Simulation summary

1. spinel CdIn2O4 (Fd-3m), +0.8% biaxial strain in the (001) plane: PBE conduction-band effective mass 0.15 m_e
2. ScInN2 (R-3m): AM05 conduction-band effective mass 0.69 m_e
3. Al1 Cd1 Ga1 S4 (No. 82), -3% biaxial strain in the (110) plane: mBJ conduction-band effective mass 0.33 m_e
4. Ag4FCl3 (P4/mmm), +0.5% biaxial strain in the (110) plane: PBE+D3(BJ) conduction-band effective mass 0.29 m_e
5. Hf2 O9 Sn1 Sr3 (No. 123), at 7.5 GPa: LAK conduction-band effective mass 0.45 m_e
6. BaSrNBr (R3m): PBE conduction-band effective mass 0.58 m_e
7. Cl2 Li1 Na1 (No. 123): PBEsol conduction-band effective mass 0.42 m_e
8. Ge1 O6 Si2 (No. 21), +2% uniaxial strain along [100]: r2SCAN conduction-band effective mass 0.53 m_e
9. TaSbO5 (Pm), +1.6% biaxial strain in the (100) plane: LDA conduction-band effective mass 0.48 m_e
10. Ge1 Hf2 O8 Sn1 (No. 35): optB88-vdW conduction-band effective mass 0.40 m_e
11. cubic zirconia: PBEsol conduction-band effective mass 0.76 m_e
12. zinc germanium nitride (ZnGeN2) (No. 166): PBE conduction-band effective mass 0.40 m_e
13. Ag1 Ga2 Li1 S4 (No. 121): PBEsol+D3 (remark: doubtful: the differences between the cells may be largely numerical noise or rounding) conduction-band effective mass 0.23 m_e
14. Ca2 O6 Sn1 Ti1 (No. 225): LAK (remark: doubtful) conduction-band effective mass 2.48 m_e
15. Na6Te2O8FCl (Fm-3m): PBEsol conduction-band effective mass 0.57 m_e
16. Ga7P5As2 (R3m): LAK conduction-band effective mass 0.22 m_e